Calculations on Fe5SiB2 (I4/mcm) with G0W0 from PBEsol yield a lifetime of electrons at 2 eV by G0W0 from PBEsol of 2.5 fs, an inelastic mean free path of electrons at 2 eV by G0W0 from PBEsol of 0.7 nm, an inelastic mean free path of electrons at 5 eV by G0W0 from PBEsol of 0.4 nm, a lifetime of holes at 2 eV by G0W0 from PBEsol of 3.0 fs, an inelastic mean free path of holes at 2 eV by G0W0 from PBEsol of 0.3 nm and a ratio of majority to minority electrons' paths at 2 eV by G0W0 from PBEsol of 4.7.